Calculations on rhombohedral NaN₃ (+2% uniaxial strain parallel to [0001]) with HSE06@PBE yield a calculated band gap of 5.21 eV.